DFT results

| Compound | Theory | Remark | Result |
|---|---|---|---|
| ScIn3/Si(111) Schottky contact | DFT-r2SCAN | - | interfacial energy σ 0.52 J/m^2 |
| Cr(110) on HfSiO4(100) (zircon type) | r²SCAN+rVV10 with HSE06 band edges | - | electron injection barrier 2.41 eV |
| Zr5Si3/Si(111) Schottky contact | r²SCAN with HSE06 band edges | this method failed its lab check | electron injection barrier 0.42 eV; hole injection barrier 0.70 eV |
| I4/mmm In(101) on a Fd-3m ZnGa2O4(111) substrate | r²SCAN+rVV10 with HSE06 band edges | this method failed a lab check: a barrier's change between two metals on one substrate | electron injection barrier 0.65 eV; hole injection barrier 3.77 eV |
| Hg0.5625Cd0.3125Mg0.125Te/CdTe on CdTe(001) | HSE06 with spin–orbit coupling | - | E_c(second layer) - E_c(first layer) 0.561 eV; E_v(first layer) - E_v(second layer) 0.199 eV; computed energy gap of the first layer 0.506 eV; computed energy gap of the second layer 1.266 eV |
| β-Al1.5In0.25Ga0.25O3–β-Ga1.5Al0.5O3 heterointerface on a (001) β-Ga2O3 substrate | a dielectric-dependent hybrid with spin–orbit coupling | - | E_c(second layer) - E_c(first layer) -0.520 eV; computed energy gap of the first layer 6.210 eV; computed energy gap of the second layer 5.391 eV |
| Pd2As/β-Ga2O3(100) Schottky contact | DFT-r2SCAN | - | interfacial energy σ 1.49 J/m^2 |
| a-HfO2–crystalline W3Rh interface, with 2 O/nm² at the interface | DFT-r2SCAN | a learned potential made the glass; this method failed its lab check | gate electrode EWF 4.261 eV |
| Sn(100) on YPO4(100) (zircon type) | r²SCAN+rVV10 | this method failed a lab check: a work of adhesion's change between two substrates | work of separation 0.50 J/m^2; adhesion energy W_ad (capped at twice the metal's surface energy) 0.50 J/m^2; contact angle 99 deg |
| P6_3/mmc VP(10-10)/P6_3/mmc MoTe2(0001) | r²SCAN+rVV10 | this method failed a lab check: work of separation | work of separation 0.39 J/m^2 |
| GaP covered by a-Al2O3 | dielectric-dependent PBE0 | a learned potential made the glass; this method failed its lab check | computed insulator bandgap E_g 7.250 eV |
| β-Ga2O3–β-AlGaO3 heterointerface on a (010) β-Al0.25Ga1.75O3 substrate | a dielectric-dependent hybrid with spin–orbit coupling | this method failed a lab check: barrier for holes | E_v(first layer) - E_v(second layer) 0.008 eV |
| Fm-3m TaN(100)/P6_3mc CdSe(10-10) | r²SCAN+rVV10 | this method failed a lab check: work of separation | work of separation 0.96 J/m^2 |
| In0.75Ga0.25As0.8125Sb0.1875–Al0.375In0.625As heterointerface on a (001) InP substrate | HSE06 with spin–orbit coupling | - | E_c(second layer) - E_c(first layer) 0.407 eV; E_v(first layer) - E_v(second layer) 0.516 eV; computed energy gap of the first layer 0.226 eV; computed energy gap of the second layer 1.149 eV |
| Cu(111) on SiC(10−10) (4H structure) | r²SCAN+rVV10 | - | film–substrate separation 1.56 Å |
| Pm-3m HfIr3(110) on Fd-3m MgAl2O4(110) | r²SCAN+rVV10 | - | minimum atom–atom distance between film and substrate 1.99 Å; interface dipole potential 0.00 eV |
| Sc(0001) on CaF2(111) (fluorite type) | r²SCAN+rVV10 | - | film–substrate separation 2.04 Å |
| 4H-SiC covered by a-Hf0.7Sc0.3O1.85 | r²SCAN with hybrid band edges | a learned potential made the glass | hole injection barrier 2.206 eV |
| GaN covered by a-Al0.5Y0.5O0.91N0.39 | DFT-r2SCAN | a learned potential made the glass | density ρ of the insulating film 4.109 g/cm^3; high-frequency dielectric constant of the insulator 3.875 |
| In0.625Al0.375P/GaAs on GaAs(110) | HSE06 with spin–orbit coupling | - | E_c(second layer) - E_c(first layer) -0.179 eV; E_v(first layer) - E_v(second layer) -0.595 eV; computed energy gap of the first layer 2.078 eV; computed energy gap of the second layer 1.304 eV |
| Pmc2_1 ScAlN2(110)/Fm-3m Pt(110) | r²SCAN+rVV10 | an idealized interface; this method failed its lab check | inverse areal capacitance of the interface with ions free to relax -0.6 m²/F; interface contribution to EOT (relaxed ions) -0.2 Å |
| F-43m ErNiSb(100)/P4/nmm LaOF(001) interface | r²SCAN+rVV10 with HSE06 band edges | 4f levels left out | E_v(film) - E_v(substrate) 4.07 eV; E_c(film) - E_c(substrate) -1.93 eV |
| In(101) on ThO2(111) (fluorite type) | r²SCAN+rVV10 with HSE06 band edges | - | electron injection barrier 2.14 eV |
| F-43m GaSb(110) on Pnma LaYO3(001) | r²SCAN+rVV10 | - | work of separation 1.40 J/m^2; minimum atom–atom distance between film and substrate 1.92 Å |